Gd₃GaO₆ (Cmc2₁) / PBE+U / computed lowest unoccupied minus highest occupied band energy on the Brillouin-zone sampling grid (can exceed the band gap, 0 if smaller than 0.1 eV): 3.42 eV
LiMgPtSn (F4̄3m) / DFT-PBEsol / near-Fermi-level density of states (DOS, window half-width ≈ 0.2 eV): 0.269 states/eV per atom
Y₃GeN₃O₂ (Fmm2), (001)-plane biaxial strain: +0.75% / DFT-r2SCAN / computed E_gap: 2.77 eV
Y₃InN₄ (I4/mmm) / HSE03 / computed lowest direct band-gap energy E_dir: 1.732 eV